Computed values

Q: What does r²SCAN+rVV10 give for C4N5S3 (P-1)?
A: The elastic constant C11 is 21.2 GPa, the elastic constant C12 is 12.3 GPa, the elastic constant C13 is 13.7 GPa, the elastic constant C22 is 48.6 GPa, the elastic constant C23 is 3.5 GPa and the elastic constant C33 is 32.6 GPa.